We ran rev-vdW-DF2 on the band of the C-C stretch of CH2 bonded to two C (mixed with the bend of CH bonded to two C and Ru; one mode per cell) at the reacting site after the step Ru(chd)(CO)3 → Ru(chd)(CO)2* + CO (chd = 1,3-cyclohexadiene) on (101) surface of α-cristobalite SiO₂ with 4.9 Q³ silanols/nm² (computational cell 1.6 nm² in area) (remark: the product may have lower forms) and found that its mean length of the stretching bonds is 1.531 Å.